DFT results

Calculations on N at the O position in SrVO2(SeO3)F in #61 (site 8c at 0.23 0.04 0.06) with DD-RSH-CAM (remark: further charges may be stable) yield an acceptor level (0/1−) above E_v of 3.57 eV and an acceptor level (0/1−) below E_c of 2.77 eV.
With r2SCAN with HSE06 band edges, we obtain for the O self-interstitial in CaCu2O4 in #88 a donor level (1+/0) above E_v of 0.74 eV and a donor level (1+/0) below E_c of 1.52 eV.
With r²SCAN, we obtain for Ba4InIr3O12 in #12 a distance between the nearest iridium and oxygen atoms of 1.96 Å, a distance between the nearest indium and oxygen atoms of 2.14 Å and a distance between the nearest barium and oxygen atoms of 2.75 Å.
With HSE, we obtain for an Ag-site vacancy in AgCuIn2S4 in #121 an acceptor level (0/1−) above E_v of 0.08 eV and an acceptor level (0/1−) below E_c of 1.00 eV.